First-principles data

## Li<sub>3</sub>V<sub>5</sub>O<sub>10</sub> (space group #2)
r2SCAN+U results
mean atomic volume: 10.1 Å^3/atom

## Sc2Ni2Al (space group P4/mbm)
r²SCAN results
mean atomic volume: 16.0 Å^3/atom

## PbMg<sub>3</sub>Cd<sub>8</sub>Te<sub>12</sub> (space group #1)
HSEsol results
mean atomic volume: 34.7 Å^3/atom

## AgTa<sub>2</sub>Te<sub>4</sub> (space group #12)
r2SCAN+rVV10 results
mean atomic volume: 25.1 Å^3/atom